Calculations on Pd8ZnIn2 (C2/m) with PBEsol yield a lowest q = 0 optical phonon frequency ν_opt (minus sign if imaginary) of 73.87 cm⁻¹.

With PBEsol, we obtain for CsGeSbBr6 (P312) a lowest q = 0 optical phonon frequency ν_opt (minus sign if imaginary) of 14.24 cm⁻¹.

With EAM (force field), we obtain for MgPdAu6 (Fmmm) a lowest q = 0 optical phonon frequency ν_opt (minus sign if imaginary) of 49.39 cm⁻¹.

Calculations on Cd4ZnS4Te (I-4m2) with Stillinger-Weber (force field) yield a lowest q = 0 optical phonon frequency ν_opt (minus sign if imaginary) of 50.03 cm⁻¹.

Calculations on K2Sn3Te5 (C2/m) with SevenNet-l3i5+D3(BJ) (machine-learned potential) yield a lowest q = 0 optical phonon frequency ν_opt (minus sign if imaginary) of 18.25 cm⁻¹.

With PBEsol, we obtain for MgIn2Po4 (I-42m) a lowest q = 0 optical phonon frequency ν_opt (minus sign if imaginary) of 35.39 cm⁻¹.

With PBEsol, we obtain for Pd4Si (P4/nbm) a lowest q = 0 optical phonon frequency ν_opt (minus sign if imaginary) of 82.86 cm⁻¹.

With MACE-MPA-0 (machine-learned potential), we obtain for BaCu2Si (P63/mmc) a lowest q = 0 optical phonon frequency ν_opt (minus sign if imaginary) of 39.32 cm⁻¹.

With PBEsol, we obtain for RuRhAlSi (F-43m) a lowest q = 0 optical phonon frequency ν_opt (minus sign if imaginary) of 213.3 cm⁻¹.

With PBEsol, we obtain for SrHN (Cmcm) a lowest q = 0 optical phonon frequency ν_opt (minus sign if imaginary) of 109.0 cm⁻¹.

With PBEsol, we obtain for GaPbIO6 (P312) a lowest q = 0 optical phonon frequency ν_opt (minus sign if imaginary) of 80.33 cm⁻¹.

With PET-MAD-S 1.6 (machine-learned potential), we obtain for Sr2PdGa3 (P-6m2) a lowest q = 0 optical phonon frequency ν_opt (minus sign if imaginary) of 60.78 cm⁻¹.